Computed values

P substituting for Al at the coincidence interface of Al3Sc(111) with two sheets of graphene, most stable site, one solute atom per 0.87 nm², matched at 3:16 surface cells, rotated by 30°, graphene strained by 1.8% and 1.8% by r2SCAN+rVV10 (remark: an idealized interface, with no sites tried inside the graphene) => r_min(P–Sc) measured from the solute 2.74 angstrom, r_min(P–Al) measured from the solute 2.76 angstrom, P solute charge from Bader analysis -1.70 e, P solute Voronoi volume 20.6 Å3